A Zn atom (bonded to 4 O; to 5 O without the defect; 2.98 Å from the defect) at interstitial H (charge -1; as a hydroxyl; nearest metals Ga at 2.3 Å, Ga at 2.3 Å, Zn at 2.8 Å, Zn at 3.0 Å and In at 3.0 Å) in amorphous In-Ga-Zn oxide (In:Ga:Zn = 1:2:1) was studied in DFT (r2SCAN) (remark: such values missed their lab check; a learned potential made the glass; metals trap two of the electrons, and in HSE06 such forms are almost never as stable as charge +1; includes a lasting rearrangement of the glass), where its ⁶⁷Zn quadrupolar coupling constant C_Q equals 16.5 MHz and its η (EFG) equals 0.70. The N-O pair (both atoms off-center substitutionals on Ni sites) in NiSi (Pnma, orthorhombic) (MnP structure type, 96-site cell, separated by 3.24 Å (3.34 Å between the unrelaxed lattice sites), 1 common host neighbour(s), N with 3 Si and 1 Ni neighbours, O with 3 Si neighbours) was studied in PBEsol on rescaled r²SCAN geometries (remark: not checked against measurements; may include binding to the vacancies beside the guests; the interaction reaches far, so further shells and periodic images may matter), where its E<sub>bind</sub> (> 0 attractive, < 0 repulsive) equals -0.399 eV. Within RPBE//r²SCAN+rVV10, the reaction Si(CH3COO)2* + CH3COOH(g) → Si(CH3COO)3* + H* (on O) at a top Si atom (originally bonded to 4 O) on amorphous SiO<sub>2</sub> (1.4 free OH per nm²) (1.45 nm^2 surface supercell) (remark: not checked against measurements; a state may be metastable; another Si also takes a fifth neighbour, which the equation doesn't show; one patch of a glass that a learned potential made; the site is in a strained three-membered ring; the surface is metastable, as it has a lower form) is found to have a ligand-uptake reaction energy of -0.17 eV. Within RPBE at r²SCAN's lattice, Hf on Al's site next to Si on Al's site in rhombohedral LaAlO3 (R-3c) (charge +2, C1 symmetry, atom: the defect's Si, with 6 O as neighbours) is found to have a highest single-atom vibrational wavenumber with all other atoms frozen of 523 cm^-1.